- ZrNb3Ru (R3m): DFT (PBEsol) formation energy -0.1 eV per atom